Calculated properties

Crystal; System; Functional; Remark; Result
chlorine-passivated Si0.5Ge0.5(100)-2×1 surface (one Cl on each dimer atom); "surface Cl atom (bonded to Si of the adsorbate; 3.5 Å above the adsorbate-free surface's top heavy atom) beside reacted SiH2I2 (split into ClH2ISi (with Cl from the slab, with no bond to the surface) and I (on Ge)), adsorbate coverage of 0.82 per nm²"; r2SCAN on r2SCAN+rVV10 geometries; "one random arrangement of the alloy; other products may be lower"; "atoms-in-molecules (AIM) charge on Cl in the ground state -0.75 e; Bader atomic charge q(Cl) in the core-hole final state, hole charge counted 0.02 e"
clean cubic TaN(100) in a distorted geometry; "Cl atom (bonded to Ta, and to Ta of the surface; one of 4 alike) of intact adsorbed TaCl5, adsorbate coverage of 0.65 per nm²"; r2SCAN on r2SCAN+rVV10 geometries; "the thin slab distorts; the surface is metastable, as it has a lower form"; "atoms-in-molecules (AIM) charge on Cl in the ground state -0.63 e; Bader atomic charge q(Cl) in the core-hole final state, hole charge counted -0.03 e; change in adsorbate Bader electron population from the ground state to the core-hole state (overestimates electron transfer) 0.63; CLS_max − CLS_min for Cl 2p3/2 over like atoms (initial state) 0.30 eV"
bare monoclinic ZrO2(-111); "Cl atom (in Cl3Ti; bonded to Ti) of the adsorbed product of the step TiCl3* → TiCl2* + Cl* (earlier: TiCl4 dissociates at its bond to Cl), coverage 0.75 per nm²"; r2SCAN on r2SCAN+rVV10 geometries; the product may have lower forms; "atoms-in-molecules (AIM) charge on Cl in the ground state -0.57 e; Bader atomic charge q(Cl) in the core-hole final state, hole charge counted 0.10 e; change in adsorbate Bader electron population from the ground state to the core-hole state (overestimates electron transfer) 0.34"
excess chlorine atom in a-Ru70Ta30; in one cell, at the highest saddle of the easiest endless path, with nearby atoms Ru 2.22, Ta 2.30, Ta 2.42, Ru 2.44, Ru 2.61, Ta 2.77, Ta 2.79 Å away; r²SCAN; a learned potential made the glass; "Bader charge on Cl -0.86 e; estimated partial volume per Cl atom 17.6 Å³; max. displacement u_max of the host atoms (reached by Ta) 0.87 Å"
bare (0001)-oriented slab of hexagonal La2O3; "Cl atom (in ClF; bonded to F, and to La of the surface) of reacted ClF3 (split into ClF (on La) and 2 × F (on La)), adsorbate coverage of 0.83 per nm²"; r2SCAN on r2SCAN+rVV10 geometries; "other products may be lower; a little less sure, as it converged slowly"; "Bader atomic charge q(Cl) in the core-hole final state, hole charge counted 0.52 e; change in adsorbate Bader electron population from the ground state to the core-hole state (overestimates electron transfer) 0.63"
clean bixbyite Y2O3(111) surface; Cl atom (bonded to 3 Y of the surface) of reacted HCl (split into Cl (on Y) and H (on O)), adsorbate coverage of 0.52 per nm²; r2SCAN on r2SCAN+rVV10 geometries; other products may be lower; "atoms-in-molecules (AIM) charge on Cl in the ground state -0.82 e; Bader atomic charge q(Cl) in the core-hole final state, hole charge counted -0.01 e; change in adsorbate Bader electron population from the ground state to the core-hole state (overestimates electron transfer) 0.19"